At the PBEsol level, a (001)-oriented slab of strontium vanadium oxide (Sr2VO4) (thickness: approx. 13 Å) shows a near-Fermi-level density of states (DOS, window half-width ≈ 0.2 eV) of 0.357 states/eV per atom, a spin polarization near E_F of 83.68 % and a highest spin moment of any atom of 0.692 Bohr magnetons.
At the vdW-DF-cx level, the (010) titanium orthosilicate surface in Cmmm, No. 65 (slab thickness = 9.4 Å) shows an ionization potential of 7.34 eV.
At the PBEsol level, NbNiAl2 intermetallic in I-4m2, No. 119 shows a unit-cell parameter a of 3.773 Å and a c-axis length of 8.099 Å.
At the RPBE level, the neutral nitrogen vacancy (V_N) in a sheet of boron nitride (32-atom supercell, N-rich conditions) shows a defect formation enthalpy ΔH_f of 7.48 eV.
According to PBE, iron nickel boride (Fe3NiB2) in Fmm2, No. 42 has a magnetic moment per atom of 0.98 Bohr magnetons per atom.
According to BLYP, the (100) face of tantalum niobium nitride (TaNb3N4) in Imm2, No. 44 (slab thickness = 7.4 Å) has a near-Fermi-level density of states (DOS, window half-width ≈ 0.2 eV) of 0.507 states/eV per atom.
At the r²SCAN level, Ti4S2Se3Te3 in P3m1, No. 156 shows a near-Fermi-level density of states (DOS, window half-width ≈ 0.4 eV) of 0.540 states/eV per atom.
According to PBE, the (001) surface of CoB in Pnma (3.9 Å film) has an E_vac − E_F of 5.22 eV.
At the WC level, GaAgKCsF6 in F-43m, No. 216 (remark: doubtful: the cell and its end members may not have kept one structure) shows an energy relative to the composition-weighted average of Cs2AgGaF6 and K2AgGaF6 in their Fm-3m forms of 3.783 meV/atom.
At the PBEsol level, yttrium scandium indium nitride (YSc2InN4) in I-4m2, No. 119 shows a unit-cell parameter a of 4.629 Å and a c-axis length of 9.238 Å.
At the PBE level, SnSi2O6 in C222, No. 21 (remark: doubtful: the cell and its end members may not have kept one structure) shows an energy relative to the composition-weighted average of SiO2 and SnO2 in their P6422 forms of 4.085 meV/atom.
According to LDA (VWN), CsCl-type GaIr in Pm-3m, No. 221 has a theoretical energy band gap of 0.00 eV.
At the PBEsol level, Pb2SnSi3Ge6 in P31m, No. 157 (remark: without LO-TO splitting) shows a highest phonon wavenumber at q = 0 (without LO–TO splitting) of 338 cm-1.
At the PBEsol level, the (010) surface of ScIn2AlN4 in Cm (8.5 Å film) shows a theoretical lowest direct band-gap energy E_dir of 1.202 eV.
According to PET-MAD-S 1.6 (machine-learned potential), Mg3CdSeTe2S in Pmm2, No. 25 has a formation energy from the elements of -1.14 eV per atom.
At the LDA level, the (100) face of NiCu4 intermetallic in C2/m, No. 12 (slab thickness = 7.1 Å) shows a near-Fermi-level density of states (DOS, window half-width ≈ 0.2 eV) of 0.513 states/eV per atom.